the gas-phase reaction AlCl2(OMe) → AlHCl2 + HCHO / transition-state theory on ωB97M-V//PBE0-D3(BJ) (remark: not checked against measurements; the saddle lies below the separated products) / log10 of the high-pressure-limit rate constant in s⁻¹ at 200 °C -7.3 / log10 of the high-pressure-limit rate constant in s⁻¹ at 300 °C -3.7 / log10 of the high-pressure-limit rate constant in s⁻¹ at 400 °C -1.2
uncovered (0001) face of ruthenium, C atom (bonded to 2 H and 2 C) of intact adsorbed EtCOOH, coverage 0.99 × 10¹⁴ cm⁻² / r²SCAN ΔSCF on r²SCAN+rVV10 geometries (remark: not checked against measurements) / initial-state part of the C 1s shift (relative to C bonded to 2 H and 2 C in gaseous EtCOOH, after adding the adsorbate-free surface's work function) 1.18 eV
the gas-phase addition MoOF4 + N2H4 → Mo(NH2NH)(OH)F4 / transition-state theory with Eckart tunneling on PW6B95-D3(BJ)//ωB97X-D3(BJ) (remark: not checked against measurements; may be far slower at low pressure) / log10 k at 100 °C (high-pressure limit, k in cm³ molecule⁻¹ s⁻¹) -22.2 / log10 k at 200 °C (high-pressure limit, k in cm³ molecule⁻¹ s⁻¹) -20.9 / log10 k at 300 °C (high-pressure limit, k in cm³ molecule⁻¹ s⁻¹) -19.9 / log10 k at 400 °C (high-pressure limit, k in cm³ molecule⁻¹ s⁻¹) -19.1
a-InGaZnO4, O atom (bonded to 3 In and 1 Zn; 3.25 Å from the defect) at an O vacancy (charge +2; the missing O was bonded to 2 In, 1 Ga and 1 Zn; nearest metals Ga at 2.1 Å, In at 2.4 Å, Zn at 2.6 Å, In at 2.8 Å and Zn at 3.2 Å) / r2SCAN (remark: such values missed their lab check; a learned potential made the glass; includes a lasting rearrangement of the glass) / ¹⁷O C_Q -2.77 MHz / asymmetry parameter η of the electric field gradient tensor 0.83
NiAl(110) (CsCl structure) capped with a thin layer of melt-quenched Ru, surface cell of 93 Å², layer of 34 atoms/nm², ensemble average over 2 samples / r²SCAN + Boltzmann transport (remark: this method missed its lab check on pure metals; a learned potential made the layer; so thin a layer can crystallize, which makes the result depend on the cell; the samples are probably one ordered structure) / diffuse scattering fraction 1 - p (0 for specular scattering) 0.544 / one surface's contribution to (ρ − ρ_0)d in a thick film, averaged over all current directions 7.53 μΩ cm nm / Δρ·d per surface, thick-film limit, I ∥ [001] 4.51 μΩ cm nm / Δρ·d per surface, thick-film limit, I ∥ [1-10] 10.58 μΩ cm nm
N on O's site in amorphous Ga-Zn oxide (Ga:Zn = 1:2), at an O site originally bonded to Zn at 1.95 Å, Zn at 1.97 Å, Zn at 2.00 Å, Zn at 2.02 Å / HISS (remark: a learned potential made the glass; not checked against measurements, and a related check on crystals missed; a single hole may be bound too weakly; one site in one model) / (+1/0) level's depth below the conduction band minimum 1.79 eV / (0/-1) level's depth below the conduction band minimum 0.96 eV / (+1/0) level relative to the valence band maximum 1.90 eV / (0/-1) level relative to the valence band maximum 2.74 eV
Al(CH3CH(CH2)CH3)Cl adsorbed on Al-terminated θ-CuAl2(001) / RPBE//rev-vdW-DF2 (remark: the same calculation in rev-vdW-DF2 missed its lab check) / formation energy referenced to solid Al and gas-phase CH4, HCl and H2 1.66 eV
NH3 adsorbed on bare α-Al2O3(0001), coverage 0.73 per nm², intact / RPA@PBEsol//r²SCAN+rVV10 / adsorption energy, defined as E(adsorbate/surface) − E(surface) − E(free adsorbate) -1.71 eV
bare TiN(100) surface, tricarbonyl(2,3-dimethylbutadiene)ruthenium adsorbed, supercell area of 1.16 nm² / r²SCAN+rVV10 (remark: not checked against measurements) / molecular adsorption energy (negative if bound) -1.79 eV
gas-phase reaction [Al(OEt)3]2 → 2 Al(OEt)3 / a collision-limit estimate on ωB97M-V//PBE0-D3(BJ) (remark: not checked against measurements) / upper-limit estimate of log10(k_∞ / s⁻¹) at T = 200 °C -10.1 / upper-limit estimate of log10(k_∞ / s⁻¹) at T = 300 °C -4.7 / upper-limit estimate of log10(k_∞ / s⁻¹) at T = 400 °C -0.9
interstitial Au in amorphous As2Se3, charge 0 e, most stable site in each amorphous cell, cell-averaged / DD-PBE0 on r²SCAN geometries (remark: not checked against measurements; a learned potential made the glass; the guest binds to a flaw of the glass in some cells; charge or spin leaves the guest in some cells) / incorporation energy relative to an isolated Au atom -2.38 eV
gas-phase reaction Rh(EtCp)(CO)2 + NH3 → Rh(NH2)(CO)2 + EtCpH / transition-state theory on ωB97M-V//PBE0-D3(BJ) (remark: not checked against measurements; the saddle lies below the separated products; the barrier from the reactants' complex may be much higher) / log10 k_eff (s⁻¹) per molecule at 100 Pa co-reactant pressure and 200 °C -12.4 / log10 k_eff (s⁻¹) per molecule at 100 Pa co-reactant pressure and 300 °C -9.8 / log10 k_eff (s⁻¹) per molecule at 100 Pa co-reactant pressure and 400 °C -8.1
ordered Sc0.125Al0.875N (Cm), Ni_i, ordered phase of the alloy / r²SCAN with HSE06 band edges (remark: a lower state may be missing; a charge may not be stable) / lowest value of q among the stable charge states -2 e
Si, Cl_i–V_Si center, N↑ − N↓ equivalent to 0 μB at q = +1 and 1 μB at q = 0 / HSE06 (remark: may be a broken-symmetry spin state; such values missed their lab check) / relaxation energy in charge state +1, from the equilibrium geometry of charge state 0 0.17 eV / HR factor, q = +1, starting at the q = 0 geometry 9.4 / effective phonon energy ħΩ in charge state +1, along the +1/0 configuration coordinate 18 meV / relaxation energy in charge state 0, from the equilibrium geometry of charge state +1 0.10 eV / HR factor, q = 0, starting at the q = +1 geometry 5.4 / effective phonon energy ħΩ in charge state 0, along the +1/0 configuration coordinate 18 meV
scandium-doped wurtzite GaN (33.3% of cation sites), (0001) film, in-plane biaxial strain -2%, a single quasi-random Ga32Sc16N48 configuration / PBEsol (remark: the same calculation in r2SCAN+rVV10 missed its lab check) / electronic dielectric constant in the basal plane 6.17 / ε_∞,∥ 6.40
aqueous [NbO(O2)(OH)3(H2O)]²⁻ ion, distorted pentagonal bipyramidal, singlet, ligand bound by 2 O; ligand, in any protonation state: peroxide / B3LYP-D4/C-PCM with no outer waters / maximum harmonic frequency ω_max 3840 cm⁻¹
the aqueous equilibrium [SiO(OH)3]⁻ + C2H2O4 ⇌ [Si(C2O4)(OH)3]⁻ + H2O, ligand, in any protonation state: oxalate / ωB97M-V/SMD//B3LYP-D4 with 12 explicit outer waters (remark: not checked against measurements, and ωB97M-V/SMD's mean absolute error on binding constants is 1.8 log units) / decimal logarithm of the equilibrium constant K at 25 °C 5.0 / standard reaction Gibbs energy at 25 °C -28.8 kJ mol⁻¹
on Ir(111), the step SiH2OC(CH3)(CHC(CH3)(O))(a) → acac(a) + SiH2(a), acac: acetylacetonate / harmonic transition-state theory on r²SCAN+rVV10//rev-vdW-DF2 (remark: the same calculation in rev-vdW-DF2 missed its lab check on barriers; only an estimate, as no saddle converged; further bonds break past the saddle) / log10 of the reverse rate coefficient in s⁻¹ per surface site at 300 °C, for unit coverages of the reacting species 13.1
cyclo[CH2CH2CHCHCH] adsorbed on Si-terminated CoSi2(111) / r²SCAN+rVV10//rev-vdW-DF2 (remark: the same calculation in rev-vdW-DF2 missed its lab check) / formation energy relative to CH4(g) and H2(g) 4.80 eV
gas-phase ion-pair formation e⁻ + GeMe2I → GeMe2⁺ + I⁻ + e⁻ / r²SCAN-D4//ωB97X-D3(BJ) (remark: not checked against measurements) / thermochemical threshold E_th(0 K) 6.86 eV
Nb (Im-3m), free-standing 1.34 nm diameter [110] nanowire, 36 atoms per repeat / RPBE on rescaled r²SCAN geometries (remark: functionals differ widely on its moments) / maximum atomic magnetic moment 0.09 μB / minimum local magnetic moment (negative if antiparallel to the largest) -0.01 μB / sum of local magnetic moments per 36-atom cell 0.79 μB
gaseous Si5H12, name: neopentasilane / ωB97M-V without VV10//ωB97X-D3(BJ) / permanent electric dipole moment 0.01 D
bare Cu(111), surface Cu atom (bonded to 9 Cu, and to Hf of the adsorbate; 0.1 Å below the adsorbate-free surface's top heavy atom; one of 2 alike) beside intact adsorbed Hf(OMe)4, coverage 1.14 per nm² / r²SCAN+rVV10 / smallest bond length d(Cu–Cu) 2.46 angstrom / longest Cu–Cu bond length 2.56 angstrom / surface–adsorbate Cu–Hf bond length 3.12 angstrom
Cl-covered Si(001)-2×1, strained by −3.0% in its plane, reaction Sn (second layer) + Si (top layer) → Sn (top layer) + Si (second layer) (direct exchange between the top two layers; the two bonded atoms swap places directly, with no adatom or vacancy to help), 2.22 nm² cell / transition-state theory on rev-vdW-DF2//r²SCAN+rVV10 (remark: not checked against measurements) / lg(k/s⁻¹) at 400 °C -2.3 / lg(k/s⁻¹) at 600 °C 1.3 / lg(k/s⁻¹) at 800 °C 3.6 / lg(k/s⁻¹) at 1000 °C 5.2